DFT results

crystal & space group & system & method & result \\
\hline
ReTiS4 & P-6m2, No. 187 & - & rev-vdW-DF2 & mass density 5.487 g/cm^3; average nearest-neighbour interatomic distance 2.415 Å; length of lattice vector a 3.284 Å; c-axis lattice parameter 11.74 Å; ⟨d⟩ from the S site to its 3 NNs 2.415 Å \\
Ni$_{3}$Pt$_{2}$Ru$_{3}$ & P4mm, no. 99 & - & PBEsol & mass density 14.21 g/cm^3; average nearest-neighbour interatomic distance 2.581 Å; length of lattice vector a 3.735 Å; c-axis lattice parameter 7.284 Å; ⟨d⟩ from the Ru site to its 12 NNs 2.634 Å \\
La3Tl & Pm-3m & +1.5% biaxial strain in the (001) plane & PBEsol & mass density 8.303 g/cm^3; average nearest-neighbour interatomic distance 3.510 Å; shortest La–neighbor distance in the first coordination shell 3.510 Å; largest La–ligand distance in the first coordination shell 3.566 Å; lattice strain perpendicular to the (001) planes -1.732 % \\
SrWO2Se & P4/mmm & - & LDA & mass density 7.831 g/cm^3; average nearest-neighbour interatomic distance 2.270 Å; length of lattice vector a 3.988 Å; c-axis lattice parameter 5.100 Å; ⟨d⟩ from the W site to its 4 NNs 1.994 Å \\